Simulation summary

According to r2SCAN+rVV10, the etch step *In + *OH + HF(g) + NH3(g) → *In-F + H2O(g) + NH3(g) (HF turning OH into H2O, with NH3 as the proton's relay, with its F going to In) on amorphous InGaZnO4 with 6.9 OH per nm² (1.16 nm² cell) (remark: not checked against measurements; a better way to the gas may need less; one patch of a glass that a learned potential made; other bonds change too; the surface is metastable, as it has a lower form) has a desorption energy of both gaseous products of 1.63 eV.
At the r2SCAN+rVV10 level, the etch step *Al + *NH2 + HF(g) + NH3(g) → *Al-F + NH3(g) + NH3(g) (HF turning NH2 into NH3, with NH3 as the proton's relay) on (0001) surface of AlN with 3/4 of the first-layer aluminum atoms bonded to NH2 and 1/4 to NH3 (in-plane cell area of 1.00 nm²) (remark: not checked against measurements; includes a rearrangement after desorption; the polar slab has an unscreened field) shows a desorption energy of both gaseous products of -1.89 eV.
At the HSE06-D3(BJ)//r2SCAN+rVV10 level, the etch step *Al + *OH + HF(g) + NH3(g) → *Al-F + H2O(g) + NH3(g) (HF turning OH into H2O, with NH3 as the proton's relay) on hydroxylated α-Al2O3(0001), with 15.3 bridging OH per nm² (1.37 nm² cell) (remark: not checked against measurements; a better way to the gas may need less; a surface atom is also pulled from its site) shows a desorption energy of both gaseous products of 1.57 eV.
According to RPBE//r2SCAN+rVV10, the etch step *Hf + *OH + HCl(g) + H2O(g) → *Hf-Cl + H2O(g) + H2O(g) (HCl turning OH into H2O, with H2O as the proton's relay) on hydroxylated monoclinic HfO2(001) with a bridging OH coverage of 7.6 per nm² (cell area 1.06 nm²) (remark: not checked against measurements; a better way to the gas may need less) has a desorption energy of both gaseous products of 0.63 eV.